{"formula": "bare TiN(100)", "case": "reaction RuCpEt(CO)2 → Ru(C5H5)Et(CO)* + CO* (RuCpEt(CO)2 = dicarbonyl(cyclopentadienyl)(ethyl)ruthenium) at a full inhibitor layer of acetylacetone (enol) (bound by Hacac → C5H7O2* + ½ H2; 3.4 per nm²), 1.78 nm² cell, gas at 10 Pa", "xc": "transition-state theory on rev-vdW-DF2//r2SCAN+rVV10", "remark": "not checked against measurements; from a constrained structure, not a true saddle; its electronic state is in doubt; with estimated vibrations", "Arrhenius activation energy at 250 °C, relative to the adsorbed state [eV]": 4.24, "log10(k/s⁻¹) from the adsorbed state at 250 °C": -28.8}
{"formula": "clean Ru(0001) surface", "case": "reaction C8H17S* + H2O → OctSH + OH* at a full inhibitor layer of 1-octanethiol (bound by OctSH → C8H17S* + ½ H2; 5.7 per nm²), 1.57 nm² cell, gas at 10 Pa", "xc": "transition-state theory on optB88-vdW//r2SCAN+rVV10", "remark": "r2SCAN+rVV10 missed its lab check on layers' densities and losses", "Arrhenius activation energy at 250 °C, relative to the adsorbed state [eV]": 1.70, "log10(k/s⁻¹) from the adsorbed state at 250 °C": -4.1, "log10 of the reverse rate constant in s⁻¹ at 250 °C": 12.6, "Arrhenius-form activation energy for release of the gaseous product from the surface at 250 °C [eV]": 1.33, "decadic logarithm of the rate constant for release of the gaseous product from the surface in s⁻¹ at 250 °C": 7.4, "log10 γ (γ = reaction probability per collision) at 250 °C": -23.5}
{"formula": "OH-terminated amorphous HfO₂ (6.7 OH nm⁻²)", "case": "reaction O-H* + HfCpCl3 → O-Hf(C5H5)Cl2* + HCl (HfCpCl3 = trichloro(cyclopentadienyl)hafnium) at a full inhibitor layer of butanethiol (bound by BuSH + OH* → C4H9S* + H2O; 3.3 per nm²), less one molecule per cell,, 1.19 nm² cell, gas at 10 Pa", "xc": "transition-state theory on r2SCAN+rVV10", "remark": "not checked against measurements; one patch of a glass that a learned potential made; with estimated vibrations", "Arrhenius activation energy at 250 °C, relative to the adsorbed state [eV]": 0.89, "base-10 logarithm of the Arrhenius A factor for reaction from the adsorbed precursor state in s⁻¹ at 250 °C": 13.1, "log10(k/s⁻¹) from the adsorbed state at 250 °C": 4.5, "log10 of the reverse rate constant in s⁻¹ at 250 °C": 11.0, "Arrhenius-form activation energy for release of the gaseous product from the surface at 250 °C [eV]": 0.30, "base-10 logarithm of the Arrhenius A factor for release of the gaseous product from the surface, in s⁻¹, at 250 °C": 15.1}
{"formula": "amorphous SiO2 with 4.1 OH per nm²", "case": "reaction O-H* + Y(MeCp)3 → O-Y(MeCp)2* + MeCpH (Y(MeCp)3 = tris(methylcyclopentadienyl)yttrium), 1.45 nm² cell, gas at 10 Pa", "xc": "transition-state theory on ωB97M-V//r2SCAN+rVV10", "remark": "r2SCAN+rVV10 missed its lab check on sticking probabilities; one patch of a glass that a learned potential made; the slab has a lower form", "Arrhenius activation energy at 250 °C, relative to the adsorbed state [eV]": 0.68, "log10(k/s⁻¹) from the adsorbed state at 250 °C": 6.3, "log10 of the reverse rate constant in s⁻¹ at 250 °C": 3.5, "log10 γ (γ = reaction probability per collision) at 250 °C": -0.1}
{"formula": "Si(110):H with one Si–H bond per top-layer atom", "case": "reaction Ru(dmbd)(CO)3 → Ru(dmbd)(CO)2* + CO (Ru(dmbd)(CO)3 = tricarbonyl(2,3-dimethylbutadiene)ruthenium), 1.25 nm² cell, gas at 10 Pa", "xc": "transition-state theory on HSE06-D3(BJ)//r2SCAN+rVV10", "remark": "r2SCAN+rVV10 missed its lab check on sticking probabilities", "Arrhenius activation energy at 250 °C, relative to the adsorbed state [eV]": 1.57, "log10(k/s⁻¹) from the adsorbed state at 250 °C": -1.8, "log10 of the reverse rate constant in s⁻¹ at 250 °C": 6.6, "log10 γ (γ = reaction probability per collision) at 250 °C": -15.3}
{"formula": "bare Cu(111)", "case": "reaction [CHO2]* + Ru(tmm)(CO)3 → [CHO2]Ru(tmm)(CO)2* + CO (Ru(tmm)(CO)3 = tricarbonyl(trimethylenemethane)ruthenium) at a full inhibitor layer of HCOOH (bound by HCOOH → CHO2* + ½ H2; 6.7 per nm²), 1.48 nm² cell, gas at 10 Pa", "xc": "transition-state theory on r2SCAN+rVV10", "remark": "not checked against measurements; an unconfirmed saddle; with estimated vibrations", "Arrhenius activation energy at 250 °C, relative to the adsorbed state [eV]": 1.78, "base-10 logarithm of the Arrhenius A factor for reaction from the adsorbed precursor state in s⁻¹ at 250 °C": 12.6, "log10(k/s⁻¹) from the adsorbed state at 250 °C": -4.6, "log10 of the reverse rate constant in s⁻¹ at 250 °C": 6.6, "log10 γ (γ = reaction probability per collision) at 250 °C": -17.9}
{"formula": "bare W(110)", "case": "reaction SiH2(NEt2)2 → SiH(NEt2)2* + H* (SiH2(NEt2)2 = bis(diethylamino)silane) at a full inhibitor layer of butanethiol (bound by BuSH → C4H9S* + ½ H2; 6.1 per nm²), less one molecule per cell,, 1.48 nm² cell, gas at 10 Pa", "xc": "transition-state theory on rev-vdW-DF2//r2SCAN+rVV10", "remark": "not checked against measurements; from a constrained structure, not a true saddle; the inhibitors move aside, over an unknown barrier; the reference layer relaxed to a lower form; the top may be a constrained point on the way into the layer; with estimated vibrations", "Arrhenius activation energy at 250 °C, relative to the adsorbed state [eV]": 3.64, "log10(k/s⁻¹) from the adsorbed state at 250 °C": -23.2, "log10 γ (γ = reaction probability per collision) at 250 °C": -37.8}
{"formula": "OH-terminated amorphous Al₂O₃ (7.2 OH nm⁻²)", "case": "reaction C8H11O3Si* + H2 → C8H12O3Si + H* at a full inhibitor layer of trimethoxy(phenyl)silane (bound by SiPh(OMe)3 + H* → SiC8H11O2* + CH4O; 1.8 per nm²), 1.11 nm² cell, gas at 10 Pa", "xc": "transition-state theory on ωB97M-V//r2SCAN+rVV10", "remark": "r2SCAN+rVV10 missed its lab check on layers' densities and losses; crowded by its periodic images; one patch of a glass that a learned potential made; the slab has a lower form; with estimated vibrations", "Arrhenius activation energy at 250 °C, relative to the adsorbed state [eV]": 1.86, "log10(k/s⁻¹) from the adsorbed state at 250 °C": -7.3, "log10 γ (γ = reaction probability per collision) at 250 °C": -25.1}
{"formula": "amorphous Si₃N₄ with 4.3×10¹⁴ cm⁻² NH₂ and 4.3×10¹⁴ cm⁻² NH", "case": "reaction N-H* + Ru(EtCp)2 → N-Ru(EtCp)* + EtCpH (Ru(EtCp)2 = bis(ethylcyclopentadienyl)ruthenium) at a full inhibitor layer of (3-aminopropyl)triethoxysilane (bound by APTES → SiC9H22NO3* + H*; 1.7 per nm²), 1.16 nm² cell, gas at 10 Pa", "xc": "transition-state theory on HSE06-D3(BJ)//r2SCAN+rVV10", "remark": "not checked against measurements; an unconfirmed saddle; its edge-sharing tetrahedra may be unusually reactive; one patch of a glass that a learned potential made; the reference layer relaxed to a lower form; the slab has a lower form; with estimated vibrations", "Arrhenius activation energy at 250 °C, relative to the adsorbed state [eV]": 2.85, "log10(k/s⁻¹) from the adsorbed state at 250 °C": -14.5, "log10 of the reverse rate constant in s⁻¹ at 250 °C": 11.0, "log10 γ (γ = reaction probability per collision) at 250 °C": -25.1}
{"formula": "Co(0001), with a full layer of H in fcc hollows", "case": "reaction Ru(EtCp)2 → C14H17Ru* + H* (by C-H scission; Ru(EtCp)2 = bis(ethylcyclopentadienyl)ruthenium), 0.84 nm² cell, gas at 10 Pa", "xc": "transition-state theory on optB88-vdW//r2SCAN+rVV10", "remark": "r2SCAN+rVV10 missed its lab check on sticking probabilities; another reaction may be faster; crowded by its periodic images", "Arrhenius activation energy at 250 °C, relative to the adsorbed state [eV]": 2.02, "log10(k/s⁻¹) from the adsorbed state at 250 °C": -6.8, "log10 of the reverse rate constant in s⁻¹ at 250 °C": 12.9, "log10 γ (γ = reaction probability per collision) at 250 °C": -13.6}